Simulation summary

According to r2SCAN+D3(BJ), SbSe (P-3m1) has a lowest optical phonon at the zone centre (negative if imaginary) of 16.80 cm⁻¹.

At the PET-OMat-S (machine-learned potential) level, CuCo₂Ti₃ (P4/mmm) (+1.5% biaxial strain in the (001) plane) shows a lowest optical phonon at the zone centre (negative if imaginary) of 81.43 cm⁻¹.

At the HSE06 level, PbNiRhCd (F-43m) shows a lowest optical phonon at the zone centre (negative if imaginary) of 87.10 cm⁻¹.

According to MACE-MPA-0 (machine-learned potential), PbSi₇C₂Ge₆ (Imm2) (-0.8% uniaxial strain along [001]) has a lowest optical phonon at the zone centre (negative if imaginary) of 36.94 cm⁻¹.

According to r2SCAN, Hg₂AgBTe₄ (I-4) has a lowest optical phonon at the zone centre (negative if imaginary) of 17.85 cm⁻¹.

According to PBEsol, GaIn₂La₃ (P-3m1) (+0.75% uniaxial strain along [11-20]) has a lowest optical phonon at the zone centre (negative if imaginary) of 59.35 cm⁻¹.

At the PBEsol level, Pt₄VMnTa₂ (Cmmm) shows a lowest optical phonon at the zone centre (negative if imaginary) of 92.18 cm⁻¹.

According to HSE06, ordered Mg₀.₅Cd₀.₂₅Hg₀.₂₅Te (I-4) has a lowest optical phonon at the zone centre (negative if imaginary) of 35.81 cm⁻¹.